- InGaZnO₄ in the amorphous phase, In atom (with a share of the trapped electrons; neighbours O at 2.14, 2.20, 2.30 and 2.36 Å; nearest metal In at 2.93 Å; 2.85 Å from the defect) at interstitial H (charge -1; as a hydroxyl; nearest metals Ga at 2.5 Å, In at 2.7 Å, In at 2.9 Å, In at 2.9 Å and Zn at 3.0 Å): LAK on r2SCAN geometries (remark: such values missed their lab check, which had only other elements; a learned potential made the glass; it may ionize in a larger cell; metals trap two of the electrons, and in HSE06 such forms are almost never as stable as charge +1; includes a lasting rearrangement of the glass) nuclear quadrupole interaction constant C_Q(¹¹⁵In) 159 MHz, ηQ 0.68